Calculated properties

formula; space group; system; functional; remark; result
Hf3Mo2WC3N3; P31m; -; revPBE; -; density of states within about 0.4 eV of the Fermi energy 0.367 states/eV per atom
Ti2SiGe; P2/m; antimony-for-germanium substitution (Sb_Ge), under +1.5% of biaxial strain in the (001) plane (on the ordered crystal's own axes), 1 in 6; DFT (r2SCAN); -; density of states within about 0.4 eV of the Fermi energy 0.574 states/eV per atom
RhO2; P42/mnm; -; MS2; -; density of states within about 0.4 eV of the Fermi energy 0.573 states/eV per atom
Fe5Co4Pd; P4/mmm; ruthenium-for-cobalt substitution (Ru_Co) (8-fold site), 12.5% Ru; SCAN; -; "density of states within about 0.4 eV of the Fermi energy 0.578 states/eV per atom; spin polarization around the Fermi energy -49.87 %; total spin magnetic moment of the cell 44.9 Bohr magnetons; max. atomic spin moment ms 3.134 Bohr magnetons"
Ti4AlSi3; Pm; gallium-for-silicon substitution (Ga_Si) (site 2 of 3), 8.33% Ga; DFT-PBEsol; -; density of states within about 0.4 eV of the Fermi energy 0.533 states/eV per atom
GePb2; I-4m2; neutral vacant lead site (Va_Pb) (next to 4 Ge), 30-atom cell; DFT-PBEsol; -; density of states within about 0.4 eV of the Fermi energy 0.442 states/eV per atom
PtHg2; P4/mmm; nickel-for-platinum substitution (Ni_Pt), 1 in 8; DFT (r2SCAN); doubtful; density of states within about 0.4 eV of the Fermi energy 0.301 states/eV per atom
TaMo5; P4/mmm; -; DFT-PBE; -; density of states within about 0.4 eV of the Fermi energy 0.565 states/eV per atom
Nb2W3; I4/mmm; neutral vacant tungsten site (Va_W) (next to 8 W), 25-atom cell; rev-vdW-DF2; -; density of states within about 0.4 eV of the Fermi energy 0.755 states/eV per atom
NbSF2; P4/mmm; -; DFT-PBEsol; -; density of states within about 0.4 eV of the Fermi energy 0.456 states/eV per atom
Si4Ge3C; P-43m; -; optB88-vdW; -; density of states within about 0.4 eV of the Fermi energy 0.077 states/eV per atom
Al4N3P; P3m1; -; rSCAN; -; density of states within about 0.4 eV of the Fermi energy 0.049 states/eV per atom
BaMg14Ga; Amm2; tin-for-magnesium substitution (Sn_Mg) (site 2 of 7), 7.14% Sn; DFT-PBE; -; density of states within about 0.4 eV of the Fermi energy 0.467 states/eV per atom
Li3Ga2; R-3m; tin-for-gallium substitution (Sn_Ga), 1 in 14; DFT-PBE; -; density of states within about 0.4 eV of the Fermi energy 0.172 states/eV per atom
Hf3Co2Ge3; Cmcm; -; DFT (r2SCAN); -; density of states within about 0.4 eV of the Fermi energy 0.629 states/eV per atom
MnSi2; I4/mcm; As substituting for Si, 1 in 16; DFT-PBE; -; density of states within about 0.4 eV of the Fermi energy 0.699 states/eV per atom